Computed values

r²SCAN+rVV10 with HSE06 band edges run on film of Pb(111) on Nb2O5(110) finished: Ec − EF at the interface = 0.85 eV